* aqueous reaction HF + H16OSi10 (SMILES O[SiH]1[SiH]2[SiH2][SiH]3[SiH2][SiH]([SiH2]2)[SiH2][SiH]1[SiH2]3) → H17FOSi10 (SMILES O[SiH](F)[SiH]1[SiH2][SiH]2[SiH2][SiH2][SiH2][SiH]([SiH2]2)[SiH2]1), undissociated molecules at 1 mol/L in pure water, no explicit solvent: DLPNO-CCSD(T)/CBS//B3LYP-D4 plus ωB97M-V/SMD solvation (remark: checked against only a few measurements; the continuum hydrates HF too weakly) Gibbs energy of reaction at 25 °C -83.5 kJ/mol
* the aqueous reaction H2O + GeHF(SiH3)2 → GeHF(OH)(SiH3) + SiH4, undissociated molecules at 1 mol/L in pure water, no explicit solvent: LC-ωPBE-D3(BJ)/SMD//B3LYP-D4 (remark: checked against only a few measurements) Gibbs energy of reaction at 25 °C -25.9 kJ/mol
* reaction HCl + In(OH)2(OGa(OH)2(H2O))(H2O) → GaCl(OH)2(H2O) + In(OH)3(H2O) in water, undissociated molecules at 1 mol/L in pure water, no explicit solvent: PBE0-D3(BJ)/SMD//B3LYP-D4 (remark: checked against only a few measurements) Gibbs energy of reaction at 25 °C -31.3 kJ/mol
* the aqueous reaction HF + GeH4 → GeH3F + H2, undissociated molecules at 1 mol/L in pure water, no explicit solvent: r2SCAN-D4/SMD//B3LYP-D4 (remark: checked against only a few measurements; the continuum hydrates HF too weakly) Gibbs energy of reaction at 25 °C -33.8 kJ/mol
* conversion of HCl + Sn(OH)3(OSi(OH)3) to Si(OH)4 + SnCl(OH)3 in water, undissociated molecules at 1 mol/L in pure water, no explicit solvent: ωB97M-V/SMD//B3LYP-D4 (remark: checked against only a few measurements) Gibbs energy of reaction at 25 °C -60.1 kJ/mol, electronic energy of reaction -52.0 kJ/mol
* HF + Ge(OH)3(NH2) → NH3 + GeF(OH)3 (in water), undissociated molecules at 1 mol/L in pure water, no explicit solvent: ωB97M-V/SMD//B3LYP-D4 (remark: checked against only a few measurements; the continuum hydrates HF too weakly) Gibbs energy of reaction at 25 °C -44.2 kJ/mol, electronic energy of reaction -41.5 kJ/mol
* H2O + SiH3(GeH3) → SiH2(OH)(GeH3) + H2 (in water), undissociated molecules at 1 mol/L in pure water, no explicit solvent: ωB97M-V/C-PCM//B3LYP-D4 (remark: checked against only a few measurements) Gibbs energy of reaction at 25 °C -57.1 kJ/mol
* H2O + SiH(OSiH3)3 → Si(OH)(OSiH3)3 + H2 (in water), undissociated molecules at 1 mol/L in pure water, no explicit solvent: ωB97M-V/C-PCM//B3LYP-D4 (remark: checked against only a few measurements) Gibbs energy of reaction at 25 °C -93.2 kJ/mol
* HF + Ge(OH)3(GeH3) → GeH4 + GeF(OH)3 (in water), undissociated molecules at 1 mol/L in pure water, no explicit solvent: ωB97M-V/SMD//B3LYP-D4 (remark: checked against only a few measurements; the continuum hydrates HF too weakly) Gibbs energy of reaction at 25 °C -31.4 kJ/mol, electronic energy of reaction -22.8 kJ/mol
* the aqueous reaction Si(OH)3(NH2) + H2SO4 → NH3 + Si(OH)3(OS(O)2(OH)), undissociated molecules at 1 mol/L in pure water, no explicit solvent: ωB97M-V/C-PCM//B3LYP-D4 (remark: checked against only a few measurements) Gibbs energy of reaction at 25 °C -35.7 kJ/mol
* aqueous reaction H2O + H14Si9 (SMILES [SiH2]1[SiH]2[SiH2][SiH]3[SiH2][SiH]1[SiH2][SiH]3[SiH2]2) → H14OSi9 (SMILES O[Si]12[SiH2][SiH]3[SiH2][SiH]([SiH2][SiH]1[SiH2]3)[SiH2]2) + H2, undissociated molecules at 1 mol/L in pure water, no explicit solvent: ωB97M-V/C-PCM//B3LYP-D4 (remark: checked against only a few measurements) Gibbs energy of reaction at 25 °C -44.4 kJ/mol
* the aqueous reaction Br2 + InCl2(PH2)(H2O) → PH2Br + InBrCl2(H2O), undissociated molecules at 1 mol/L in pure water, no explicit solvent: ωB97M-V/SMD//B3LYP-D4 (remark: checked against only a few measurements) Gibbs energy of reaction at 25 °C -179.2 kJ/mol, electronic energy of reaction -182.1 kJ/mol
* H2O + SiHF(OH)2 → SiF(OH)3 + H2 (in water), undissociated molecules at 1 mol/L in pure water, no explicit solvent: DLPNO-CCSD(T)/CBS//B3LYP-D4 plus ωB97M-V/SMD solvation (remark: checked against only a few measurements) Gibbs energy of reaction at 25 °C -86.5 kJ/mol
* the aqueous reaction Si(OH)2(OSiH3)(CH=CH2) + HF → SiF(OH)2(CH=CH2) + SiH3(OH), undissociated molecules at 1 mol/L in pure water, no explicit solvent: ωB97M-V/SMD//B3LYP-D4 (remark: checked against only a few measurements; the continuum hydrates HF too weakly) Gibbs energy of reaction at 25 °C -32.1 kJ/mol, electronic energy of reaction -26.3 kJ/mol
* CH3C(O)OOH + SiHF2(GeH3) → CH3COOH + SiF2(OH)(GeH3) (in water), undissociated molecules at 1 mol/L in pure water, no explicit solvent: r2SCAN-D4/SMD//B3LYP-D4 (remark: checked against only a few measurements) Gibbs energy of reaction at 25 °C -443.1 kJ/mol
* H2O + SiH(OH)(SiH3)2 → Si(OH)2(SiH3)2 + H2 (in water), undissociated molecules at 1 mol/L in pure water, no explicit solvent: PBE0-D3(BJ)/SMD//B3LYP-D4 (remark: checked against only a few measurements) Gibbs energy of reaction at 25 °C -64.8 kJ/mol
* aqueous reaction H2O2 + H15FOSi10 (SMILES O[Si]1(F)[SiH]2[SiH2][SiH]3[SiH2][SiH]([SiH2]2)[SiH2][SiH]1[SiH2]3) → H2O + H15FO2Si10 (SMILES O[Si]1(F)O[SiH]2[SiH2][SiH]3[SiH2][SiH]([SiH2]2)[SiH2][SiH]1[SiH2]3), undissociated molecules at 1 mol/L in pure water, no explicit solvent: PBE0-D3(BJ)/SMD//B3LYP-D4 (remark: checked against only a few measurements) Gibbs energy of reaction at 25 °C -491.8 kJ/mol
* aqueous reaction HOOCCOOH + Ti(OH)3(NHTi(OH)3) → Ti(OH)3(OC(O)(C(O)(OH))) + Ti(OH)3(NH2), undissociated molecules at 1 mol/L in pure water, no explicit solvent: PBE0-D3(BJ)/SMD//B3LYP-D4 (remark: checked against only a few measurements) Gibbs energy of reaction at 25 °C -76.2 kJ/mol
* CH3C(O)OOH + SiH(OH)(NH2)(SiH3) → CH3COOH + Si(OH)2(NH2)(SiH3) (in water), undissociated molecules at 1 mol/L in pure water, no explicit solvent: ωB97M-V/SMD//B3LYP-D4 (remark: checked against only a few measurements) Gibbs energy of reaction at 25 °C -447.1 kJ/mol, electronic energy of reaction -456.3 kJ/mol
* Br2 + In(OH)2(AsH2)(H2O) → AsH2Br + InBr(OH)2(H2O) (in water), undissociated molecules at 1 mol/L in pure water, no explicit solvent: DLPNO-CCSD(T)/CBS//B3LYP-D4 plus ωB97M-V/SMD solvation (remark: checked against only a few measurements) Gibbs energy of reaction at 25 °C -204.7 kJ/mol
* aqueous reaction H3PO4 + Si(OH)3(NHSi(OH)3) → Si(OH)3(NH2) + Si(OH)3(OP(O)(OH)2), undissociated molecules at 1 mol/L in pure water, no explicit solvent: DLPNO-CCSD(T)/CBS//B3LYP-D4 plus ωB97M-V/SMD solvation (remark: checked against only a few measurements) Gibbs energy of reaction at 25 °C -34.5 kJ/mol
* reaction of H3PO4 with Ge(OH)(GeH3)3 in aqueous solution to form H2O and P(O)(OH)2(OGe(GeH3)3), undissociated molecules at 1 mol/L in pure water, no explicit solvent: ωB97M-V/SMD//B3LYP-D4 (remark: checked against only a few measurements) Gibbs energy of reaction at 25 °C -17.3 kJ/mol, electronic energy of reaction -40.3 kJ/mol
* the aqueous reaction Si(OH)2(OSiH3)(CH2CH2CH3) + H2O → Si(OH)3(CH2CH2CH3) + SiH3(OH), undissociated molecules at 1 mol/L in pure water, no explicit solvent: DLPNO-CCSD(T)/CBS//B3LYP-D4 plus ωB97M-V/SMD solvation (remark: checked against only a few measurements) Gibbs energy of reaction at 25 °C 8.6 kJ/mol
* HF + Si(OH)(NH2)2(NHSiH3) → SiH3(NH2) + SiF(OH)(NH2)2 (in water), undissociated molecules at 1 mol/L in pure water, no explicit solvent: r2SCAN-D4/SMD//B3LYP-D4 (remark: checked against only a few measurements; the continuum hydrates HF too weakly) Gibbs energy of reaction at 25 °C -87.0 kJ/mol
* HF + Si(GeH3)(SiH3)2(SiH2OH) → SiH2F(OH) + SiH(GeH3)(SiH3)2 (in water), undissociated molecules at 1 mol/L in pure water, no explicit solvent: PBE0-D3(BJ)/SMD//B3LYP-D4 (remark: checked against only a few measurements; the continuum hydrates HF too weakly) Gibbs energy of reaction at 25 °C -113.3 kJ/mol
* HF + SiH3(GeH3) → GeH3F + SiH4 (in water), undissociated molecules at 1 mol/L in pure water, no explicit solvent: PBE0-D3(BJ)/SMD//B3LYP-D4 (remark: checked against only a few measurements; the continuum hydrates HF too weakly) Gibbs energy of reaction at 25 °C -25.7 kJ/mol
* Si(OH)(NH2)(SiH3)2 + H2O → Si(OH)2(NH2)(SiH3) + SiH4 (in water), undissociated molecules at 1 mol/L in pure water, no explicit solvent: r2SCAN-D4/SMD//B3LYP-D4 (remark: checked against only a few measurements) Gibbs energy of reaction at 25 °C -116.6 kJ/mol
* HF + GeH2(OH)(GeH3) → H2 + GeHF(OH)(GeH3) (in water), undissociated molecules at 1 mol/L in pure water, no explicit solvent: ωB97M-V/SMD//B3LYP-D4 (remark: checked against only a few measurements; the continuum hydrates HF too weakly) Gibbs energy of reaction at 25 °C -52.5 kJ/mol, electronic energy of reaction -49.3 kJ/mol
* HF + SiH2(OH)(SiH3) → SiH2F(SiH3) + H2O (in water), undissociated molecules at 1 mol/L in pure water, no explicit solvent: ωB97M-V/SMD//B3LYP-D4 (remark: checked against only a few measurements; the continuum hydrates HF too weakly) Gibbs energy of reaction at 25 °C -32.1 kJ/mol, electronic energy of reaction -41.1 kJ/mol
* aqueous reaction HOOCCOOH + Al(OH)2(OAl(OH)2(H2O))(H2O) → Al(OH)2(OC(O)(C(O)(OH)))(H2O) + Al(OH)3(H2O), undissociated molecules at 1 mol/L in pure water, no explicit solvent: r2SCAN-D4/SMD//B3LYP-D4 (remark: checked against only a few measurements) Gibbs energy of reaction at 25 °C 18.2 kJ/mol
* H2O2 + SiHF2(OH) → H2O + SiF2(OH)2 (in water), undissociated molecules at 1 mol/L in pure water, no explicit solvent: r2SCAN-D4/SMD//B3LYP-D4 (remark: checked against only a few measurements) Gibbs energy of reaction at 25 °C -443.0 kJ/mol
* H2O + Si(OH)(SiH3)2(SnH3) → Si(OH)2(SiH3)(SnH3) + SiH4 (in water), undissociated molecules at 1 mol/L in pure water, no explicit solvent: ωB97M-V/SMD//B3LYP-D4 (remark: checked against only a few measurements) Gibbs energy of reaction at 25 °C -98.1 kJ/mol, electronic energy of reaction -82.3 kJ/mol